DFT results

HSE06 gives Ga3GeIn4Zn4 (P1) (remark: doubtful: the reference from which the result counts may be unsound) a formation energy referenced to the C2/m phases of ZnInGa and ZnInGe of -1.462 meV/atom.